Simulation summary

According to HSE06, an oxygen divacancy in corundum (Al$_2$O$_3$) (ground-state configuration in each charge state) (remark: the supercell may bias an open shell's anisotropy; not checked against measurements) has a transition level above the valence band top at a hydrostatic volume change of -1.5% (+1/0) of 4.257 eV, a transition level above the valence band top at a hydrostatic volume change of +1.5% (+1/0) of 4.355 eV, a transition level above the valence band top at -2% biaxial strain in the (001) plane (+1/0) of 4.153 eV, a transition level above the valence band top at +2% biaxial strain in the (001) plane (+1/0) of 4.261 eV, a transition level above the valence band top at -1% strain under uniaxial stress along [100] in the most favourable orientation (+1/0) of 4.276 eV and a transition level above the valence band top at +1% strain under uniaxial stress along [100] in the most favourable orientation (+1/0) of 4.283 eV.